DFT results

Calculations on F-43m AlAs containing 3.4×10²⁰ cm⁻³ of S_As defects (1.56% of As sites) (neutral dopants arranged periodically, cell fixed to the undoped r2SCAN cell) with r²SCAN (remark: not checked against measurements) yield a difference in Fermi level depth in the conduction band (with SOC minus without, undoped host, rigid bands, equal electron count) of 0.000 eV.